At the rev-vdW-DF2 level, HI on Ru(0001) with 11.8 preadsorbed F atoms per nm² (supercell area of 1.02 nm²) (remark: this method missed its lab check on clean surfaces) shows an adsorption energy (negative values indicate binding) of -0.54 eV.

According to LAK on r2SCAN geometries, an O atom (neighbours Zn at 1.99 Å (which has 4 O), In at 2.10 Å (6 O), In at 2.11 Å (6 O), In at 2.21 Å (4 O); 2.76 Å from the defect) at an O vacancy holding one H (charge -1; as H on metal; the missing O was bonded to 4 In; nearest metals In at 2.0 Å, In at 2.0 Å, In at 2.5 Å, In at 2.5 Å and Zn at 3.4 Å) in amorphous In-Ga-Zn-O (In:Ga:Zn = 10:1:1) (remark: such values missed their lab check; a learned potential made the glass; it may ionize in a larger cell; metals trap two of the electrons, and in HSE06 such forms are almost never as stable as charge +1) has a ¹⁷O QCC (C_Q) of 1.53 MHz and a quadrupolar asymmetry of 0.49.

At the ωB97X-D3(BJ) level, MoOCl4 + HBr → Mo(OH)BrCl4 (addition, gas phase) shows a Δ_rS(298 K, 1 bar) of -136.1 J/(mol K) and a zero-point vibrational energy contribution to the heat of reaction of 12.8 kJ/mol.

At the RPBE-D3//r2SCAN+rVV10 level, ZnEt2 adsorbed on clean GaSb(110) (coverage 0.63 per nm², reacted: split into ZnC2H5 (on Sb) and C2H5 (on Ga), 1 Zn-C bond opened) (remark: the same calculation in r2SCAN+rVV10 missed its lab check; other products may be lower) shows an adsorption energy of the reacted state relative to the gas-phase molecule (negative if exothermic) of -1.14 eV.

At the r2SCAN+rVV10 level, a single In adatom at a close-packed step of fcc Co(100) (remark: this method missed its lab check on barriers; the program warned about an electronic state) shows a hopping activation energy on the upper side of the step, on the terrace of 0.285 eV, a descent saddle-point energy for the hop mechanism, relative to the upper-edge adsorption site of 0.361 eV, an ES barrier for descent by hopping, E_saddle(step) − E_saddle(terrace) of 0.172 eV, an interlayer diffusion barrier by the exchange (push-out) mechanism, from the upper step edge of 0.765 eV and an excess energy of the exchange-descent transition state over the terrace-diffusion transition state of 0.576 eV.

According to r²SCAN, diffusion of the interstitial N along the coincidence interface of RuAl(110) with Ti-terminated TiN(111) (surface cell ratio 13:21, misorientation 11.3°, ε1 = 1.7% and ε2 = -1.2% in TiN) (remark: this method missed its lab check; an idealized interface) has a segregation energy of the defect from the RuAl lattice interior (negative = trapped at the boundary) of -2.30 eV.

According to r2SCAN on HSE06 geometries, N incorporated on the O sublattice paired with B incorporated on the Si sublattice in hafnon (HfSiO4) (charge +3, spin 1/2, about C1 symmetry, nucleus: O with 1 Si at 1.63 Å and 2 Hf at 2.10 to 2.39 Å, 2.81 Å from the atom with the most spin) has a ¹⁷O quadrupolar coupling constant C_Q of -2.79 MHz and a Voronoi spin population of the atom of 0.015 electrons.

At the transition-state theory with Eckart tunneling on PBE0-D3(BJ)//ωB97X-D3(BJ) level, the ligand redistribution VOCl3(g) + SiH2I2(g) → VOCl2I(g) + SiH2ClI(g) (remark: not checked against measurements) shows a log10 of the high-pressure-limit rate constant (cm³ molecule⁻¹ s⁻¹) at 100 °C of -27.7, a log10 of the high-pressure-limit rate constant (cm³ molecule⁻¹ s⁻¹) at 200 °C of -25.1, a log10 of the high-pressure-limit rate constant (cm³ molecule⁻¹ s⁻¹) at 300 °C of -23.4 and a log10 of the high-pressure-limit rate constant (cm³ molecule⁻¹ s⁻¹) at 400 °C of -22.2.